At the PBEsol level, YSc₂In₂N₅ (space group R3m, No. 160) shows a ΔH_f of -1.13 eV atom⁻¹.

At the PET-OMat-S (machine-learned potential) level, BeZnCd8S4Te6 (space group Pm) shows a ΔH_f of -0.50 eV atom⁻¹.

At the HSE06 level, CsKMgPb (space group P2₁/m, No. 11) shows a ΔH_f of -0.17 eV atom⁻¹.

According to r2SCAN, CdHg₄Te₅ (space group Imm2, No. 44) has a ΔH_f of -0.27 eV atom⁻¹.

At the r2SCAN level, Al4PN3 (space group Pm-3m) (remark: doubtful) shows a ΔH_f of -0.65 eV atom⁻¹.

At the r2SCAN+SOC level, Ca4Pd3PtIn2 (space group P1) (remark: doubtful: it includes the strain energy of another functional's geometry) shows a ΔH_f of -0.82 eV atom⁻¹.

According to BEEF-vdW, AlGa5Si6P6 (space group Cm) has a ΔH_f of -0.28 eV atom⁻¹.

According to r2SCAN+SOC, Cu₂InSe₂S (space group Cc, No. 9) (remark: doubtful: it includes the strain energy of another functional's geometry) has a ΔH_f of -0.48 eV atom⁻¹.

According to HSE06, Mn₅FeCo₆ (space group Cmmm, No. 65) (remark: doubtful: it includes the strain energy of another functional's geometry) has a ΔH_f of -0.01 eV atom⁻¹.

According to r2SCAN, IrCo₅Ni (space group I4mm, No. 107) (remark: doubtful) has a ΔH_f of 0.03 eV atom⁻¹.

According to SOGGA, Cd₂SnS₂Se (space group P3m1, No. 156) (remark: doubtful: it includes the strain energy of another functional's geometry) has a ΔH_f of -0.47 eV atom⁻¹.

At the PBEsol level, Cd3Zn2S2Te3 (space group Imm2) shows a ΔH_f of -0.47 eV atom⁻¹.

According to PET-OMAD-S+D3(BJ) (machine-learned potential), SiSTe (space group P2₁/c, No. 14) has a ΔH_f of -0.34 eV atom⁻¹.

According to r2SCAN, Ti₆InGaSe (space group F4̄3m, No. 216) has a ΔH_f of -0.38 eV atom⁻¹.

According to r2SCAN, ScHfAg₄ (space group P4/mmm, No. 123) has a ΔH_f of -0.15 eV atom⁻¹.

At the MACE-MPA-0 (machine-learned potential) level, Co₁₀Ni₅Pt (space group Immm, No. 71) shows a ΔH_f of 0.00 eV atom⁻¹.